| Formula | Symmetry | Functional | Mixing energy relative to BeO and MgO in the P63mc structure [meV atom⁻¹] |
|---|---|---|---|
| orthorhombic BeMgO2 | #26 | PET-OMAD-S (machine-learned potential) | 75.50 |